compound; space group; system; method; remark; result
GePbCSn; P3m1; -; PET-OMAD-S (machine-learned potential); -; average volume per atom 22.1 Å^3/atom
Zn₃Cu₃OS₅; P3m1; at 1 GPa; PBE+D3(BJ); -; DOS near EF (about ±0.4 eV) 0.229 states/eV per atom
NiCo₂RuSi₈; R3m; at 5 GPa; DFT (PBEsol); -; DOS near EF (about ±0.4 eV) 0.304 states/eV per atom
TiSiC2; R3m; -1% uniaxial strain along [0001]; DFT (PBE); without LO-TO splitting; ω_max(Γ) 750 cm-1
Mg₄PbSeTe₄; R3m; -; DFT (LDA); -; average volume per atom 33.4 Å^3/atom
Ca3Cu2FeO6; P4/mmm; +1.5% biaxial strain in the (001) plane, other dimensions held; DFT (PBEsol); -; "DOS near EF (about ±0.4 eV) 0.310 states/eV per atom; spin polarization near the Fermi level -44.60 %; largest single-site spin moment (m_max) 2.922 μB; ΔE vs. the undeformed cell 6.482 meV per atom; average in-plane stress (tensile positive) 6.124 GPa"
Fe₂Se₃O₉; P6₃/m; +3% [0001] uniaxial strain; LDA+U; not the ground state; net spin moment 0.71 Bohr magnetons per atom
LaPt5; P6/mmm; +3% biaxial strain in the (0001) plane, other dimensions held; SevenNet-l3i5 (machine-learned potential); -; "ΔE vs. the undeformed cell 36.13 meV per atom; average in-plane stress (tensile positive) 9.401 GPa"